Computed values

InAlO2 (indium aluminum oxide) in R-3m, #166 was studied in r2SCAN+rVV10, where its G equals 103 GPa and its E-modulus equals 258 GPa.
ZrFe6Ge4 (zirconium iron germanide) in R-3m, #166 was studied in r²SCAN, where its G equals 62 GPa and its E-modulus equals 164 GPa.
dirubidium pentasulfide in P2_12_12_1, #19 was studied in r²SCAN, where its G equals 6 GPa and its E-modulus equals 16 GPa.
Within r2SCAN+rVV10, Na2Ti3Cl8 in R3m is found to have a G of 16 GPa and an E-modulus of 40 GPa.
rocksalt calcium monoselenide in Fm-3m, #225 was studied in r²SCAN, where its G equals 36 GPa and its E-modulus equals 88 GPa.
Sr3Al2Ge2 in Immm was studied in r²SCAN, where its G equals 33 GPa and its E-modulus equals 79 GPa.
SrAlSi5O2N7 in P1, #1 was studied in r2SCAN+rVV10, where its G equals 74 GPa and its E-modulus equals 191 GPa.
Within r²SCAN, MgNi2O3 (magnesium nickel oxide) in I4/mmm, #139 is found to have a G of 114 GPa and an E-modulus of 287 GPa.
LaCoC2 in Amm2 was studied in r²SCAN, where its G equals 80 GPa and its E-modulus equals 204 GPa.
Within r²SCAN, intermetallic La5Ag3 in P4/mmm, #123 is found to have a G of 20 GPa and an E-modulus of 51 GPa.
Within r²SCAN, perovskite CdVO3 is found to have a G of 86 GPa and an E-modulus of 227 GPa.
Within r²SCAN, CuAsTe in Pbcn is found to have a G of 21 GPa and an E-modulus of 56.7 GPa.